DFT results

Within r2SCAN+rVV10, an unsupported (010) nanosheet comprising 2 cationic layers of orthorhombic Pca21-Hf0.5Zr0.5O2 (polar axis c, Hf and Zr in alternate planes, in-plane lattice relaxed, with areas as cut, bare) (remark: this method missed its lab check; the film left that phase as it relaxed, and what it became depends on the search) is found to have a Δd_1,2/d_bulk (cation layers counted from the surface, average of both surfaces) of -10.3 %.
Within r2SCAN+rVV10, an unsupported (001) nanosheet comprising 2 cationic layers of m-HfO2 (P21/c) (bare surfaces) (remark: this method missed its lab check; it may have no barrier to the lower form; only metastable) is found to have a cation interlayer relaxation Δd_1,2 vs. bulk (counted from the higher-E_vac surface) of 0.5 %.
Within r2SCAN+rVV10, a free-standing (-101) film of 8 cation layers cut from monoclinic (P21/c) ZrO2 (with 3 NH3 taken up on each face per 35 Å² cell) (remark: not checked against measurements; some molecules are loosely bound and turn easily; sensitive to the arrangement of H) is found to have a cation interlayer relaxation Δd_1,2 vs. bulk (counted from the higher-E_vac surface) of -4.3 %, a cation interlayer relaxation Δd_2,3 vs. bulk (counted from the higher-E_vac surface) of 2.7 %, a cation interlayer relaxation Δd_3,4 vs. bulk (counted from the higher-E_vac surface) of 0.7 %, a cation interlayer relaxation Δd_4,5 vs. bulk (counted from the higher-E_vac surface) of 0.3 %, a cation interlayer relaxation Δd_5,6 vs. bulk (counted from the higher-E_vac surface) of 0.8 % and a cation interlayer relaxation Δd_6,7 vs. bulk (counted from the higher-E_vac surface) of 1.5 %.